Relaxed structures from a DFT study of these cases:
- trichloro(cyclopentadienyl)hafnium adsorbed on a full inhibitor layer of butanethiol (bound by BuSH → C4H9S* + ½ H2; 6.1 per nm²) on bare W(110)
- the reaction [C4H9S]* + HfCpCl3 → Cl* + [C4H9S]Hf(C5H5)Cl2 (HfCpCl3 = trichloro(cyclopentadienyl)hafnium) at a full inhibitor layer of butanethiol (bound by BuSH → C4H9S* + ½ H2; 6.1 per nm²) on bare W(110)
- the reaction HfCpCl3 → C5H4Cl3Hf* + H* (by C-H scission; HfCpCl3 = trichloro(cyclopentadienyl)hafnium) at a full inhibitor layer of butanethiol (bound by BuSH → C4H9S* + ½ H2; 6.1 per nm²) on bare W(110)
- the reaction HfCpCl3 → Hf(C5H5)Cl2* + Cl* (HfCpCl3 = trichloro(cyclopentadienyl)hafnium) at a full inhibitor layer of butanethiol (bound by BuSH → C4H9S* + ½ H2; 6.1 per nm²) on bare W(110)
- trichloro(cyclopentadienyl)hafnium adsorbed on a full inhibitor layer of butanethiol (bound by BuSH → C4H9S* + ½ H2; 6.1 per nm²), less one molecule per cell, on bare W(110)
- the reaction HfCpCl3 → C5H4Cl3Hf* + H* (by C-H scission; HfCpCl3 = trichloro(cyclopentadienyl)hafnium) at a full inhibitor layer of butanethiol (bound by BuSH → C4H9S* + ½ H2; 6.1 per nm²), less one molecule per cell, on bare W(110)
- the reaction [C4H9S]* + HfCpCl3 → Cl* + [C4H9S]Hf(C5H5)Cl2 (HfCpCl3 = trichloro(cyclopentadienyl)hafnium) at a full inhibitor layer of butanethiol (bound by BuSH → C4H9S* + ½ H2; 6.1 per nm²), less one molecule per cell, on bare W(110)
- the reaction HfCpCl3 → Hf(C5H5)Cl2* + Cl* (HfCpCl3 = trichloro(cyclopentadienyl)hafnium) at a full inhibitor layer of butanethiol (bound by BuSH → C4H9S* + ½ H2; 6.1 per nm²), less one molecule per cell, on bare W(110)

They can include metastable forms and reference structures, such as a clean host or a free molecule. Learned potentials proposed many of the starting structures, and made any amorphous part.

A slab (C32H72S8W84), relaxed in r2SCAN+rVV10 with the first 42 atoms held:
196
Lattice="12.9382 0 0 -5.9863 11.47 0 0 0 27.5" pbc="T T F"
W 3.862 0.273 6
W 11.586 0.819 6
W 6.373 1.365 6
W 1.159 1.912 6
W 8.883 2.458 6
W 3.669 3.004 6
W -1.545 3.55 6
W 6.179 4.096 6
W 0.965 4.643 6
W 8.69 5.189 6
W 3.476 5.735 6
W -1.738 6.281 6
W 5.986 6.827 6
W 0.772 7.374 6
W 8.497 7.92 6
W 3.283 8.466 6
W -1.931 9.012 6
W 5.793 9.558 6
W 0.579 10.104 6
W -4.635 10.651 6
W 3.09 11.197 6
W 0 0 8.235
W 7.724 0.546 8.235
W 2.51 1.092 8.235
W 10.235 1.639 8.235
W 5.021 2.185 8.235
W -0.193 2.731 8.235
W 7.531 3.277 8.235
W 2.317 3.823 8.235
W 10.042 4.37 8.235
W 4.828 4.916 8.235
W -0.386 5.462 8.235
W 7.338 6.008 8.235
W 2.124 6.554 8.235
W -3.09 7.101 8.235
W 4.635 7.647 8.235
W -0.579 8.193 8.235
W 7.145 8.739 8.235
W 1.931 9.285 8.235
W -3.283 9.832 8.235
W 4.441 10.378 8.235
W -0.772 10.924 8.235
W 5.784 9.579 10.445
W 3.857 0.265 10.48
W 11.596 0.819 10.473
W 6.373 1.357 10.457
W 1.159 1.928 10.494
W 8.868 2.47 10.453
W 3.67 2.997 10.488
W -1.567 3.54 10.48
W 6.161 4.099 10.459
W 0.952 4.617 10.463
W 8.692 5.209 10.484
W 3.458 5.711 10.487
W -1.728 6.279 10.464
W 5.975 6.834 10.466
W 0.777 7.364 10.46
W 8.495 7.929 10.463
W 3.286 8.47 10.466
W -1.928 8.993 10.483
W 0.586 10.104 10.469
W -4.615 10.651 10.458
W 3.114 11.219 10.474
W 0.014 0.005 12.625
W 5.019 2.176 12.622
W 7.516 3.283 12.635
W 10.036 4.356 12.618
W -0.41 5.46 12.613
W 2.137 6.576 12.601
W 4.622 7.636 12.629
W 7.121 8.748 12.596
W 1.937 9.254 12.619
W 7.711 0.537 12.651
W 2.521 1.048 12.698
W 10.207 1.642 12.745
W -0.196 2.731 12.704
W 4.827 4.97 12.686
W 7.278 5.95 12.662
W -0.528 8.24 12.668
W -3.261 9.873 12.692
W 4.397 10.318 12.662
W -0.735 10.895 12.711
W 2.267 3.822 12.813
W -3.086 7.116 12.78
S 11.304 0.233 14.398
S 4.094 3.497 14.443
S -1.321 6.852 14.442
S 8.033 7.446 14.37
S 9.07 2.984 14.522
S 6.524 0.202 14.724
S -3.739 11.07 14.747
S 0.717 3.643 14.784
H 2.204 10.038 15.388
H 9.544 5.139 15.527
H -2.03 4.019 15.73
H 0.566 9.456 15.73
C 9.823 4.124 15.822
C 1.227 10.324 15.799
H -1.627 10.498 15.796
H 0.645 1.463 15.902
H 5.692 7.716 16.008
H 2.2 2.255 16.129
C 1.12 2.414 16.14
H 4.648 5.111 16.119
C -2.465 11.12 16.108
H 9.812 0.638 16.169
C 10.905 0.621 16.155
H 3.884 0.675 16.2
C 4.353 4.066 16.205
C -1.367 7.339 16.238
C 7.82 7.583 16.193
H -1.404 8.43 16.247
H 11.268 1.641 16.299
H 6.296 3.156 16.272
H 6.295 6.104 16.347
H 8.001 8.639 16.402
H -2.311 6.95 16.622
H 0.747 7.139 16.581
C 6.43 7.159 16.602
H 3.372 4.015 16.686
H 8.59 6.973 16.67
H 5.02 2.154 16.896
C 5.385 3.186 16.882
H -0.178 5.682 16.86
C -0.194 6.766 17.004
H 5.115 10.132 17.016
H 6.579 11.1 17.102
H 7.879 0.317 17.229
C 9.309 3.775 17.206
H 8.222 3.904 17.232
H -3.489 9.603 17.212
C 1.345 10.836 17.223
C 5.487 11.148 17.19
H 9.5 2.716 17.417
C 0.624 3.01 17.447
H -0.465 3.12 17.386
C -3.108 10.614 17.385
H 1.02 4.027 17.544
H 0.346 11.074 17.602
H -3.982 11.23 17.626
H 4.078 7.819 17.93
H 1.655 8.831 17.933
H 3.098 9.803 17.903
H 9.688 5.679 18.14
C 6.194 7.395 18.091
C 2.032 9.835 18.146
H -1.892 4.578 18.19
H 3.118 2.079 18.283
C 5.706 3.62 18.314
H 6.336 4.516 18.296
C 9.956 4.627 18.294
H 4.436 6.134 18.276
H 6.481 8.423 18.338
H -1.317 9.922 18.333
C -0.28 7.102 18.493
C 4.744 7.159 18.49
C 11.067 0.173 18.579
H 9.976 0.264 18.616
H 0.755 1.165 18.567
H 7.318 2.198 18.637
H -0.231 8.187 18.621
C -2.168 10.563 18.582
H 11.454 1.188 18.715
C 0.993 2.224 18.706
H 6.859 6.746 18.676
H 4.232 0.088 18.775
H 4.785 3.911 18.826
H 1.809 6.675 18.915
H -1.259 6.799 18.878
C 2.454 2.387 19.094
C 6.386 2.513 19.109
H 5.74 1.633 19.171
H 2.669 3.434 19.319
H 0.712 5.355 19.315
C 0.819 6.442 19.317
H 0.362 2.568 19.534
H 4.582 7.338 19.556
H 5.102 9.761 19.649
C 1.839 10.151 19.622
C 9.555 4.209 19.701
H -3.275 9.038 19.65
H 6.643 10.621 19.684
C 5.557 10.752 19.714
C -2.859 10.033 19.83
H 9.803 3.16 19.883
H 8.48 4.323 19.853
H 0.78 10.105 19.892
H 2.189 11.159 19.863
H 2.711 1.795 19.975
H 6.616 2.83 20.128
H -3.685 10.685 20.126
H 2.379 9.448 20.26
H 0.792 6.779 20.355
H 10.065 4.812 20.455
H -2.171 9.96 20.676
H 5.298 11.174 20.687

A slab (C37Cl3H77HfS8W84), relaxed in r2SCAN+rVV10 with the first 42 atoms held:
210
Lattice="12.9382 0 0 -5.9863 11.47 0 0 0 32.5" pbc="T T F"
W 3.862 0.273 6
W 11.586 0.819 6
W 6.373 1.365 6
W 1.159 1.912 6
W 8.883 2.458 6
W 3.669 3.004 6
W -1.545 3.55 6
W 6.179 4.096 6
W 0.965 4.643 6
W 8.69 5.189 6
W 3.476 5.735 6
W -1.738 6.281 6
W 5.986 6.827 6
W 0.772 7.374 6
W 8.497 7.92 6
W 3.283 8.466 6
W -1.931 9.012 6
W 5.793 9.558 6
W 0.579 10.104 6
W -4.635 10.651 6
W 3.09 11.197 6
W 0 0 8.235
W 7.724 0.546 8.235
W 2.51 1.092 8.235
W 10.235 1.639 8.235
W 5.021 2.185 8.235
W -0.193 2.731 8.235
W 7.531 3.277 8.235
W 2.317 3.823 8.235
W 10.042 4.37 8.235
W 4.828 4.916 8.235
W -0.386 5.462 8.235
W 7.338 6.008 8.235
W 2.124 6.554 8.235
W -3.09 7.101 8.235
W 4.635 7.647 8.235
W -0.579 8.193 8.235
W 7.145 8.739 8.235
W 1.931 9.285 8.235
W -3.283 9.832 8.235
W 4.441 10.378 8.235
W -0.772 10.924 8.235
W 6.373 1.373 10.443
W 8.874 2.463 10.449
W -1.721 6.286 10.449
W 8.499 7.923 10.45
W 5.766 9.609 10.432
W 3.869 0.272 10.488
W 11.573 0.816 10.491
W 1.167 1.899 10.467
W 3.674 3.022 10.481
W -1.546 3.544 10.461
W 6.163 4.106 10.507
W 0.967 4.637 10.472
W 8.699 5.208 10.473
W 3.479 5.708 10.485
W 5.99 6.82 10.464
W 0.777 7.371 10.476
W 3.278 8.456 10.471
W -1.942 8.988 10.496
W 0.574 10.099 10.464
W -4.62 10.645 10.467
W 3.1 11.198 10.467
W 7.037 8.799 12.527
W 7.701 0.567 12.6
W 2.51 1.101 12.61
W -0.208 2.68 12.578
W 7.589 3.291 12.605
W 10.078 4.361 12.625
W -0.346 5.419 12.65
W 4.612 7.655 12.615
W -0.863 10.842 12.59
W 10.191 1.616 12.745
W 2.333 3.798 12.718
W 7.365 6.087 12.658
W 2.17 6.548 12.672
W -2.971 7.011 12.741
W -0.562 8.161 12.726
W 1.885 9.323 12.654
W -3.345 9.818 12.737
W 5.077 2.189 12.797
W 4.889 4.921 12.788
W 4.343 10.281 12.762
W 6.933 11.459 12.779
S 8.364 8.003 14.282
S 6.149 0.706 14.406
S 11.266 0.339 14.509
S 9.081 3.198 14.538
S 0.385 3.978 14.483
S 3.926 3.376 14.588
S -4.113 11.322 14.567
S -1.502 7.076 14.72
Cl 6.301 5.659 14.809
Cl 0.987 9.211 14.97
Hf 3.252 8.301 15.065
Cl 2.052 6.248 15.171
H 8.645 5.171 15.788
H 6.637 8.177 15.766
H -1.344 9.297 15.788
H -0.161 1.509 15.936
H 11.138 2.197 15.938
H 3.628 0.675 15.961
H 7.874 1.117 15.962
C 9.288 4.323 16.016
H 10.316 4.679 16.009
C 7.69 8.262 16.01
C 2.55 0.638 16.132
C 6.792 1.116 16.114
C 11.721 1.293 16.091
H 2.165 1.661 16.13
H 5.607 4.01 16.148
C -1.793 8.347 16.075
H -0.385 5.386 16.209
H -2.864 8.505 16.154
H 7.929 9.316 16.166
H 6.481 2.147 16.281
C 4.532 3.955 16.285
C -0.122 4.329 16.257
H 4.148 4.974 16.358
H 5.548 9.687 16.385
H -1.019 3.752 16.462
C 4.715 9.161 16.813
H 3.122 10.721 16.896
H 1.891 4.457 16.974
H 5.443 7.046 16.982
H 0.698 10.65 17.036
C 4.655 7.772 17.104
C 3.445 9.714 17.1
H 7.516 6.457 17.163
H 9.118 7.155 17.221
C 8.057 7.408 17.211
H -0.129 7.619 17.199
C 6.397 0.208 17.257
H 9.326 2.618 17.339
C 8.91 3.632 17.313
C 0.926 4.077 17.313
C -1.206 7.766 17.345
H -3.375 10.332 17.316
H 5.31 0.198 17.388
C 11.426 0.673 17.433
H 4.646 2.147 17.441
H 7.823 3.51 17.353
H -4.902 11.195 17.405
C -3.815 11.332 17.38
H 10.356 0.491 17.523
H 1.044 3.003 17.483
C 4.246 3.157 17.533
H -1.62 6.762 17.508
H 5.925 11.173 17.54
C 3.364 7.49 17.595
C 2.617 8.678 17.585
H 3.183 3.059 17.73
H 2.994 6.518 17.884
H 1.577 8.771 17.854
H 8.166 0.661 18.393
H 0.538 5.858 18.432
H -1.08 9.617 18.439
C 7.08 0.677 18.543
H 11.409 2.527 18.548
H 5.987 3.996 18.487
C 9.381 4.399 18.543
H 10.473 4.477 18.515
H 9.013 5.421 18.491
C 7.692 8.159 18.499
H 6.643 8.46 18.454
H -4.671 9.085 18.532
C 11.84 1.525 18.631
H -0.012 1.653 18.642
C 0.532 4.779 18.613
C -1.465 8.604 18.589
C 2.61 0.52 18.689
H 3.698 0.628 18.701
H 2.213 1.538 18.728
H 6.828 1.727 18.718
C 4.922 3.865 18.714
H -2.546 8.708 18.719
H 4.52 4.882 18.797
H -0.503 4.525 18.863
H 2.459 4.741 19.604
H 1.076 10.282 19.651
C 1.424 4.453 19.798
H 7.352 6.444 19.79
C 7.929 7.373 19.78
H 0.223 7.903 19.768
C -0.864 7.997 19.85
C 0.747 11.316 19.77
C 11.387 0.867 19.929
H 9.279 2.733 19.933
H 7.844 3.754 19.931
C 8.935 3.766 19.853
H 8.983 7.11 19.907
C -3.817 11.243 19.941
H 10.3 0.75 19.95
H 5.233 2.155 20.022
C 4.768 3.141 20.047
H 1.411 3.383 20.02
H -1.264 6.995 20.027
H -3.346 10.261 20.013
H -4.899 11.093 19.952
H -0.331 11.301 19.953
H 5.828 11.336 20.029
H 3.718 2.999 20.305
H 7.216 0.247 20.664
H 9.321 4.316 20.715
H 1.098 4.982 20.696
H 7.627 7.959 20.65
H -1.077 8.606 20.731
H 2.437 0.334 20.84
H 11.682 1.451 20.804
H 5.236 3.707 20.856

A slab (C37Cl3H77HfS8W84), relaxed in r2SCAN+rVV10 with the first 42 atoms held:
210
Lattice="12.9382 0 0 -5.9863 11.47 0 0 0 32.5" pbc="T T F"
W 3.862 0.273 6
W 11.586 0.819 6
W 6.373 1.365 6
W 1.159 1.912 6
W 8.883 2.458 6
W 3.669 3.004 6
W -1.545 3.55 6
W 6.179 4.096 6
W 0.965 4.643 6
W 8.69 5.189 6
W 3.476 5.735 6
W -1.738 6.281 6
W 5.986 6.827 6
W 0.772 7.374 6
W 8.497 7.92 6
W 3.283 8.466 6
W -1.931 9.012 6
W 5.793 9.558 6
W 0.579 10.104 6
W -4.635 10.651 6
W 3.09 11.197 6
W 0 0 8.235
W 7.724 0.546 8.235
W 2.51 1.092 8.235
W 10.235 1.639 8.235
W 5.021 2.185 8.235
W -0.193 2.731 8.235
W 7.531 3.277 8.235
W 2.317 3.823 8.235
W 10.042 4.37 8.235
W 4.828 4.916 8.235
W -0.386 5.462 8.235
W 7.338 6.008 8.235
W 2.124 6.554 8.235
W -3.09 7.101 8.235
W 4.635 7.647 8.235
W -0.579 8.193 8.235
W 7.145 8.739 8.235
W 1.931 9.285 8.235
W -3.283 9.832 8.235
W 4.441 10.378 8.235
W -0.772 10.924 8.235
W -1.719 6.281 10.437
W 5.765 9.586 10.436
W 3.081 11.19 10.43
W 3.865 0.268 10.492
W 11.58 0.807 10.459
W 6.367 1.38 10.467
W 1.158 1.898 10.471
W 8.879 2.452 10.464
W 3.668 3.024 10.477
W -1.531 3.551 10.454
W 6.166 4.098 10.519
W 0.97 4.647 10.474
W 8.688 5.194 10.496
W 3.478 5.722 10.493
W 5.99 6.814 10.463
W 0.789 7.372 10.472
W 8.497 7.93 10.452
W 3.271 8.458 10.455
W -1.942 8.992 10.482
W 0.571 10.102 10.463
W -4.637 10.654 10.499
W 7.704 0.578 12.579
W 2.496 1.074 12.616
W 10.204 1.633 12.622
W -0.22 2.621 12.598
W 10.088 4.359 12.602
W 4.645 7.632 12.641
W 7.075 8.751 12.563
W 4.411 10.378 12.624
W -0.835 10.814 12.638
W 7.581 3.288 12.738
W 2.335 3.798 12.712
W -0.347 5.409 12.662
W 7.386 6.097 12.651
W 2.164 6.6 12.695
W -2.954 7.015 12.735
W -0.537 8.175 12.658
W 1.907 9.303 12.675
W -3.309 9.813 12.741
W 5.008 2.159 12.764
W 4.849 4.939 12.8
W 6.904 11.454 12.82
S 8.324 7.809 14.322
S 6.129 0.747 14.387
S 9.266 3.062 14.517
S 0.432 3.953 14.457
S 3.903 3.482 14.571
Cl 6.676 4.911 14.633
S -1.36 7.041 14.641
S -4.085 11.26 14.578
S 5.492 10.531 14.81
Cl 1.791 9.755 15.117
Cl 1.971 6.542 15.186
Hf 3.703 8.328 15.233
H 11.202 1.377 15.36
H 8.938 5.123 15.69
H 3.694 0.777 15.841
H -0.838 9.139 15.781
H 6.687 7.861 15.918
C 11.077 0.471 15.953
H 7.825 1.149 15.956
C 9.427 4.2 15.991
C -1.453 8.279 16.05
C 2.649 0.593 16.096
C 6.742 1.182 16.091
H 10.483 4.415 16.085
C 7.751 8.031 16.07
H -2.493 8.604 16.105
H 10.014 0.376 16.193
H 2.138 1.555 16.167
H 6.453 2.225 16.228
C -0.192 3.966 16.229
H 5.165 4.71 16.201
H 7.906 9.104 16.211
H -0.925 3.164 16.293
C 4.213 4.198 16.284
H -0.687 4.939 16.273
H 3.439 4.957 16.338
H -0.044 0.997 16.965
H 1.706 4.5 17.037
H 0.553 10.724 17.013
H -3.569 7.023 17.1
C 6.318 0.297 17.243
C 11.948 0.498 17.201
H 7.809 6.235 17.24
C 8.301 7.213 17.225
H 0.071 7.291 17.172
H 5.902 9.216 17.227
H 4.771 2.365 17.282
H 9.06 2.517 17.272
C 8.859 3.592 17.26
H 7.768 3.696 17.267
C 0.857 3.871 17.311
H 5.458 6.574 17.279
C -0.976 7.587 17.311
H -2.84 10.344 17.275
C -3.508 11.207 17.341
H 5.239 0.355 17.41
H 1.225 2.845 17.386
C 4.714 7.349 17.388
C 4.956 8.747 17.39
H -4.527 10.812 17.364
C 4.231 3.288 17.493
H -1.536 6.653 17.452
H 6.229 10.959 17.518
C 3.348 7.166 17.717
C 3.744 9.406 17.654
H 3.592 10.472 17.693
H 3.222 2.994 17.774
H 2.825 6.228 17.79
C 2.751 8.424 17.854
H 1.701 8.613 18.021
H 11.126 2.249 18.135
H 8.149 0.642 18.298
C 11.273 1.195 18.377
H 5.944 4.217 18.411
H -0.641 9.413 18.395
C 7.076 0.718 18.501
H 10.27 0.778 18.51
H 10.541 4.136 18.468
C 9.453 4.221 18.514
H 9.25 5.288 18.512
C 8.055 7.96 18.544
H -4.375 8.923 18.479
H -0.06 5.346 18.564
H 6.991 8.183 18.636
C -1.126 8.446 18.559
C 2.725 0.486 18.651
H 3.743 0.881 18.672
H 2.069 1.362 18.679
H 6.894 1.78 18.688
C 4.899 4.005 18.673
C 0.32 4.328 18.667
H -2.187 8.666 18.703
H 4.431 4.983 18.817
H -0.532 3.707 18.953
H 2.23 4.883 19.55
H 0.112 1.453 19.6
H 1.078 10.335 19.631
C 12.036 1.056 19.684
H 0.498 7.575 19.717
C 0.758 11.373 19.742
C 8.94 3.605 19.807
C 1.351 4.278 19.784
H -3.383 6.991 19.8
C 8.494 7.246 19.814
C -0.569 7.795 19.819
H 5.33 2.26 19.909
H 9.162 2.536 19.853
H 7.856 3.717 19.896
H -4.51 10.716 19.926
C -3.496 11.12 19.901
H -0.317 11.368 19.945
H 12.114 0.005 19.973
C 4.844 3.233 19.986
H 1.689 3.255 19.96
H 7.93 6.324 19.971
H -1.077 6.851 20.033
H -2.801 10.279 19.957
H 3.813 3.06 20.297
H 11.537 1.59 20.497
H 7.247 0.31 20.622
H 9.394 4.081 20.68
H 0.932 4.652 20.721
H 8.321 7.888 20.681
H -0.693 8.443 20.689
H 2.629 0.253 20.802
H 5.34 3.789 20.785

A slab (C32H72S8W84), relaxed in r2SCAN+rVV10 with the first 42 atoms held:
196
Lattice="12.9382 0 0 -5.9863 11.47 0 0 0 27.5" pbc="T T F"
W 3.862 0.273 6
W 11.586 0.819 6
W 6.373 1.365 6
W 1.159 1.912 6
W 8.883 2.458 6
W 3.669 3.004 6
W -1.545 3.55 6
W 6.179 4.096 6
W 0.965 4.643 6
W 8.69 5.189 6
W 3.476 5.735 6
W -1.738 6.281 6
W 5.986 6.827 6
W 0.772 7.374 6
W 8.497 7.92 6
W 3.283 8.466 6
W -1.931 9.012 6
W 5.793 9.558 6
W 0.579 10.104 6
W -4.635 10.651 6
W 3.09 11.197 6
W 0 0 8.235
W 7.724 0.546 8.235
W 2.51 1.092 8.235
W 10.235 1.639 8.235
W 5.021 2.185 8.235
W -0.193 2.731 8.235
W 7.531 3.277 8.235
W 2.317 3.823 8.235
W 10.042 4.37 8.235
W 4.828 4.916 8.235
W -0.386 5.462 8.235
W 7.338 6.008 8.235
W 2.124 6.554 8.235
W -3.09 7.101 8.235
W 4.635 7.647 8.235
W -0.579 8.193 8.235
W 7.145 8.739 8.235
W 1.931 9.285 8.235
W -3.283 9.832 8.235
W 4.441 10.378 8.235
W -0.772 10.924 8.235
W 3.086 11.208 10.444
W 3.87 0.265 10.471
W 11.584 0.808 10.458
W 6.37 1.358 10.474
W 1.15 1.899 10.479
W 8.875 2.448 10.475
W 3.685 3.004 10.464
W -1.549 3.55 10.474
W 6.167 4.095 10.461
W 0.962 4.632 10.472
W 8.693 5.199 10.484
W 3.471 5.734 10.461
W -1.74 6.293 10.45
W 5.978 6.83 10.468
W 0.771 7.372 10.465
W 8.489 7.926 10.482
W 3.286 8.47 10.462
W -1.935 8.999 10.5
W 5.791 9.591 10.455
W 0.587 10.104 10.478
W -4.632 10.654 10.496
W 2.539 1.125 12.613
W 7.534 3.28 12.646
W 10.043 4.375 12.611
W 2.153 6.584 12.588
W 4.627 7.607 12.606
W 7.146 8.704 12.606
W 1.942 9.256 12.63
W 4.435 10.374 12.627
W 7.712 0.536 12.679
W 10.226 1.625 12.662
W 5.008 2.2 12.676
W -0.227 2.67 12.654
W 2.294 3.821 12.651
W 4.811 4.952 12.704
W -0.381 5.432 12.65
W 7.272 5.943 12.672
W -0.535 8.196 12.682
W -3.236 9.873 12.679
W -0.728 10.896 12.712
W -3.057 7.093 12.802
W -5.973 11.461 12.811
S 0.62 4.093 14.431
S 8.017 7.381 14.425
S 9.13 2.903 14.471
S -4.136 11.282 14.524
S 6.41 0.33 14.734
S 4.495 3.557 14.691
S -1.445 7.126 14.667
S 5.681 10.306 14.668
H 2.527 9.702 14.839
H 1.101 8.702 15.262
H 6.702 4.108 15.549
H 10.594 4.484 15.611
H 4.248 7.988 15.566
H 2.872 1.67 15.721
C 1.816 9.433 15.66
H 11.778 0.985 15.778
H 2.908 6.879 15.772
H -1.206 9.272 15.786
C 9.661 3.996 15.899
H 8.882 4.758 15.949
C 2.218 0.854 16.039
C 5.71 4.072 16.006
C 11.326 0.029 16.057
H 10.241 0.163 16.096
H 6.487 7.946 16.109
C 7.576 7.891 16.148
C -1.677 8.333 16.078
C 1.109 10.694 16.084
H -2.749 8.508 16.176
H 7.956 8.914 16.212
H 1.234 1.263 16.284
C 0.307 4.006 16.267
H 5.411 5.093 16.269
C 3.504 7.637 16.288
H -0.517 4.706 16.422
H -0.035 2.992 16.488
H 1.804 11.366 16.601
H 1.847 5.405 16.751
C 2.647 8.797 16.775
H 0.278 10.49 16.765
H 6.099 2.182 16.936
H 2.357 3.736 16.856
H -2.121 11.36 17.025
H 10.562 2.445 17.076
C 1.522 4.41 17.071
H 4.03 7.147 17.114
C 2.8 0.078 17.203
C 5.63 3.137 17.198
C 9.785 3.205 17.186
H 7.62 6.031 17.217
H -0.005 7.528 17.155
H 3.29 9.567 17.219
H 6.981 10.794 17.248
H 9.144 6.911 17.257
C 8.057 7.031 17.293
C -1.075 7.705 17.32
H -3.665 10.564 17.29
C 5.896 10.919 17.344
H 8.849 2.662 17.372
H 4.577 2.913 17.408
H -1.521 6.713 17.468
H 5.493 9.909 17.488
H 1.977 8.464 17.578
H -1.86 4.579 18.219
H 7.305 3.988 18.254
H 3.035 1.848 18.407
C 10.099 4.113 18.374
H 9.377 4.932 18.389
C 2.601 0.848 18.509
H 12.04 1.278 18.46
C 6.265 3.714 18.459
H -0.824 9.517 18.457
C 11.576 0.291 18.575
H 10.496 0.472 18.635
C 1.233 4.44 18.57
C 7.647 7.675 18.62
C -1.277 8.528 18.584
H 8.016 8.707 18.642
H 1.526 1.002 18.659
H 5.751 4.647 18.725
H 6.554 7.747 18.655
H -2.349 8.704 18.728
H 0.398 5.123 18.762
H 0.903 3.448 18.901
H 2.773 5.879 19.07
H 3.291 4.2 19.216
H 6.767 1.824 19.39
C 2.449 4.879 19.375
H 4.275 0.024 19.615
C 6.215 2.739 19.627
C 3.196 0.153 19.725
C 10.08 3.405 19.722
H 0.384 7.692 19.702
H 10.88 2.668 19.799
C 8.155 6.925 19.844
H 9.247 6.871 19.845
C -0.693 7.848 19.815
H 7.153 10.927 19.83
H 5.184 2.453 19.852
H 9.131 2.884 19.875
H 7.773 5.902 19.87
H -3.229 10.631 19.866
C 6.076 11.109 19.863
H -1.15 6.866 19.971
H 5.585 10.145 20.018
H 2.238 4.907 20.446
H 6.649 3.166 20.534
H 10.204 4.117 20.541
H 3.018 0.728 20.636
H 11.856 0.264 20.734
H -0.853 8.439 20.718
H 7.844 7.421 20.766
